hydroxyl-covered monoclinic HfO2(-111) with OH densities of 2.3 nm⁻² (terminal) and 2.3 nm⁻² (bridging), Hf atom (in C8H19HfO3; bonded to 3 O, and to 2 O of the surface) of the adsorbed product of the step O-Hf(OtBu)3* + H2O → O-Hf(OH)(OtBu)2* + tBuOH (earlier: Hf(OtBu)4 binds at O-H and loses OtBu as tBuOH), at a coverage of 0.76/nm² / PBEsol ΔSCF on r²SCAN+rVV10 geometries (remark: its lab check passed, but had no case like this; the product may have lower forms; less sure for a transition metal in a compound) / Hf 4f7/2 relative binding energy (substrate line set to zero) 0.05 eV
antipolar orthorhombic (Pbca) HfO2 co-doped with 12.5 cat.% Sc and 6.25 cat.% W, σ = 0, single SQS configuration, Hf26Sc4W2O64 / r2SCAN meta-GGA (remark: not checked against measurements) / calculated band gap Eg (counting any defect levels) 2.67 eV